DFT results

According to r2SCAN on HSE06 geometries, the Si_Ga-H_i associate in zinc-blende GaAs (space group F-43m, #216) (charge +1, spin 1/2, about C3v symmetry, nucleus: As with 4 Ga at 2.43 to 2.46 Å, 3.66 Å from the atom with the most spin, mean of 3 alike) (remark: this charge is never the stable one) has a quadrupole coupling eQVzz/h of ⁷⁵As of -7.58 MHz and a net spin on the atom (in its Voronoi cell) of 0.020 electrons.